| crystal | symmetry | system | theory | remark | result |
|---|---|---|---|---|---|
| BN | F-43m | vacancy of B, charge -1, spin 1, about Cs symmetry | PBEsol on HSE06 geometries | not a gapped ground state in this method | net spin on all the B atoms 0.04 electrons; net spin on all the N atoms 1.96 electrons |
| (101) face of α-cristobalite (SiO2) bearing 4.9 silicon–hydrogen bonds per square nanometer | - | reaction Si-H* + aniline → Si-NHPh* + H2, supercell area of 1.63 nm² | optB88-vdW//r²SCAN+rVV10 | not checked against measurements | reaction energy (from the separated reactants to the adsorbed products) -0.90 eV; reaction energy (from the separated reactants to the separated products) -0.82 eV; desorption energy of the gaseous product 0.08 eV |